{"compound": "SrMgHfPt2", "space_group": "I-4m2", "system": "Co substituting for Pt, 1 in 10", "method": "DFT-PBEsol", "density of states within about 0.4 eV of the Fermi level [states/eV per atom]": 0.649}
{"compound": "NiCu3Al2", "space_group": "P3m1", "system": "Zn substituting for Al (site 1 of 4), 25% Zn", "method": "BLYP+SOC", "remark": "doubtful: the cells may be in different spin or electronic states, so their differences needn't come from the stated change", "density of states within about 0.4 eV of the Fermi level [states/eV per atom]": 0.488, "net spin moment of the cell [μB]": 0.076}
{"compound": "Heusler HfCo₂Ga", "system": "Co_Hf×, 32-site supercell", "method": "r2SCAN+rVV10", "density of states within about 0.4 eV of the Fermi level [states/eV per atom]": 0.417, "spin polarisation near the Fermi level [%]": 37.70, "net spin moment of the cell [μB]": 13.05, "largest spin moment on one atom [μB]": 2.200}
{"compound": "Y₃Cu₃Al₂In", "space_group": "Amm2, orthorhombic", "method": "optB88-vdW", "density of states within about 0.4 eV of the Fermi level [states/eV per atom]": 0.538}